DFT results

r2SCAN+SOC run on Pd12AuIn3 (P4/mmm), neutral vacancy on the Pd sublattice (site 3 of 5), 32 atoms/cell finished: density of states within about 0.4 eV of the Fermi energy = 0.738 states/eV per atom
DFT-r2SCAN run on V5Al3(100) surface (I4/mmm), 7.3-Å-thick slab finished: density of states within about 0.2 eV of the Fermi energy = 0.815 states/eV per atom